Simulation summary

Task: estimate the r2SCAN result for In3GaP4 (P-43m).
Answer: formation enthalpy -0.40 eV per atom

Q: What does r2SCAN give for rhombohedral cesium trichlorogermanate?
A: The calculated bandgap energy is 2.37 eV.